- SnGe10Si (Cm), neutral Si interstitial, 36-atom cell: optB86b-vdW calculated electronic gap between occupied and empty levels 0.000 eV
- W3Si5C8 (Pm), neutral C vacancy (site 6 of 8), 64-atom cell: optPBE-vdW (remark: doubtful: the result may owe much to the strain of another method's geometry) near-Fermi-level density of states (DOS, window half-width ≈ 0.4 eV) 0.315 states/eV per atom
- Cs2PdS2 (Cmc21), (100) surface, 5.5 Å film: DFT-r2SCAN calculated energy gap 0.00 eV
- Sc6Zr2O (100) surface (C2/m), 5.8 Å slab: TM (remark: doubtful: it includes the strain energy of another functional's geometry) surface energy σ 1.60 J/m2
- Sc2Cu2Zn3 (100) surface (C2/m), 12.5 Å slab: DFT (LDA) E_vac − EF 3.29 eV
- PdNi3N (Cm), v_Ni^0 (site 2 of 4), relative to the pure elements, supercell of 30 atoms: PET-OMat-S (machine-learned potential) formation enthalpy 1.24 eV
- TaPd (110) surface (P4/nmm), 4.6 Å slab: DFT-HSE06 (remark: doubtful: it includes the strain energy of another functional's geometry) surface energy σ 2.24 J/m2
- Al2O3 (Cm), v_O^0 (2-fold site), oxygen-rich, 30 atoms/cell: DFT (LDA) (remark: doubtful: it includes the strain energy of another functional's geometry) formation enthalpy 5.98 eV
- GaAl7P4As4 (P1), neutral Al vacancy (site 6 of 7), 32-atom cell: DFT-PBEsol (remark: doubtful) net μ_spin per cell 0.136 Bohr magnetons, maximum site-projected spin moment 0.030 Bohr magnetons
- CsBeCl3 (110) surface (C2/m), 7.0 Å slab: DFT-PBEsol VBM depth below vacuum 6.47 eV
- TaRu2Ge (100) surface (I4/mmm), 8.3 Å slab: DFT-r2SCAN near-Fermi-level density of states (DOS, window half-width ≈ 0.2 eV) 0.815 states/eV per atom
- TaNi6In (P4/mmm), v_Ni^0 (next to 8 Ni and 4 Ta), 32-atom simulation cell: DFT-r2SCAN (remark: doubtful: the average over energy may be far from the value at the Fermi level itself, and can even change the other way) near-Fermi-level density of states (DOS, window half-width ≈ 0.4 eV) 0.428 states/eV per atom
- ZrNiGe (Pnma), (001) surface, 14.6 Å film: r2SCAN+rVV10 near-Fermi-level density of states (DOS, window half-width ≈ 0.2 eV) 0.513 states/eV per atom
- CaPdAs2 (P21/m), He_i^0, 32-atom simulation cell: DFT-r2SCAN largest displacement of a host atom 0.521 Å
- RuPtP (110) surface (F-43m), 15.7 Å slab: rMGGAC (remark: doubtful) near-Fermi-level density of states (DOS, window half-width ≈ 0.2 eV) 0.445 states/eV per atom
- Ca3TaN3 (Cmcm): DFT-HSE06 calculated lowest direct bandgap 1.222 eV